YAlO3 (space group R-3c), (11-20) surface, 10.5 Å film by DFT (PBEsol) => surface energy 1.44 J/m2
(100)-oriented BaNiS$_2$ surface (space group #129), d$_{slab}$ = 6.6 Å by DFT (PBEsol) (remark: doubtful: it includes the strain energy of another functional's geometry) => surface energy 0.77 J/m2
(111)-oriented α-elemental chromium surface, d$_{slab}$ = 4.9 Å by PET-OMat-S (machine-learned potential) => surface energy 3.43 J/m2; vs experiment: Cr (bcc, Im-3m): mean surface energy 2.32 J/m² (value for 0 K)
rock-salt SrS (space group Fm-3m), (001) surface, 12.0 Å film by r2SCAN meta-GGA (remark: doubtful: it includes the strain energy of another functional's geometry) => surface energy 0.45 J/m2